First-principles data

Calculations on cubic GaTa3C (#221) with r2SCAN yield an E_f of -0.1 eV atom⁻¹.